DFT results

## ScCu2InO4 (No. 12)
DFT (LDA) results
remark: doubtful
hole mass (harmonic mean over directions): 3.552 m_e